Simulation summary

## (11-20) ZnInPS surface (R3m), 4.0 Å slab
r²SCAN+D3(BJ) results
electron affinity: 3.3 eV